r2SCAN run on V2Te3 (P-1) finished: ⟨q_Bader⟩(V) = 1.14 e, ⟨q_Bader⟩(Te) = -0.76 e
r2SCAN+rVV10 run on C2H6KNO4S2 (P21/c) finished: ⟨q_Bader⟩(K) = 0.90 e, ⟨q_Bader⟩(C) = -0.22 e, ⟨q_Bader⟩(O) = -1.41 e, ⟨q_Bader⟩(N) = -1.79 e, ⟨q_Bader⟩(H) = 0.10 e, ⟨q_Bader⟩(S) = 3.17 e
r2SCAN+rVV10 run on C20H22AuF6N2O6Sb (P-1) finished: ⟨q_Bader⟩(N) = -1.34 e, ⟨q_Bader⟩(H) = 0.07 e, ⟨q_Bader⟩(Au) = 0.59 e, ⟨q_Bader⟩(Sb) = 3.39 e, ⟨q_Bader⟩(C) = 0.42 e, ⟨q_Bader⟩(O) = -1.16 e
r2SCAN+U run on Cs3PuF7 (Cm) finished: ⟨q_Bader⟩(Cs) = 0.92 e, ⟨q_Bader⟩(Pu) = 2.76 e, ⟨q_Bader⟩(F) = -0.79 e
r2SCAN run on Sc5In2Ga2 (Cmce) finished: ⟨q_Bader⟩(Sc) = 1.43 e, ⟨q_Bader⟩(In) = -1.59 e, ⟨q_Bader⟩(Ga) = -1.99 e
r2SCAN run on La2InSi2 (P4/mbm) finished: ⟨q_Bader⟩(La) = 1.37 e, ⟨q_Bader⟩(In) = -0.39 e, ⟨q_Bader⟩(Si) = -1.18 e
r2SCAN+rVV10 run on La5Bi4S (Immm) finished: ⟨q_Bader⟩(La) = 1.56 e, ⟨q_Bader⟩(Bi) = -1.58 e, ⟨q_Bader⟩(S) = -1.49 e
r2SCAN run on La2Rh5Ga4 (Fmmm) finished: ⟨q_Bader⟩(La) = 1.61 e, ⟨q_Bader⟩(Rh) = -0.84 e, ⟨q_Bader⟩(Ga) = 0.25 e
r2SCAN+rVV10 run on C9H6F3NOS (P21) finished: ⟨q_Bader⟩(C) = 0.36 e, ⟨q_Bader⟩(H) = 0.17 e, ⟨q_Bader⟩(O) = -1.18 e, ⟨q_Bader⟩(N) = -1.29 e, ⟨q_Bader⟩(S) = 0.29 e, ⟨q_Bader⟩(F) = -0.68 e
r2SCAN+U run on Ho2Cu2O5 (Pna21) finished: ⟨q_Bader⟩(Ho) = 2.20 e, ⟨q_Bader⟩(Cu) = 1.12 e, ⟨q_Bader⟩(O) = -1.33 e
r2SCAN+rVV10 run on Cs3InCl4 (Cmcm) finished: ⟨q_Bader⟩(Cs) = 0.85 e, ⟨q_Bader⟩(In) = 0.71 e, ⟨q_Bader⟩(Cl) = -0.81 e
r2SCAN+U run on CsPu(PO4)2 (P-3) finished: ⟨q_Bader⟩(Cs) = 0.93 e, ⟨q_Bader⟩(Pu) = 2.81 e, ⟨q_Bader⟩(P) = 3.86 e, ⟨q_Bader⟩(O) = -1.43 e